{"compound": "rhombohedral Al3B2As5", "space_group": "R3m, rhombohedral", "method": "r2SCANh", "volume per atom [Å³ per atom]": 19}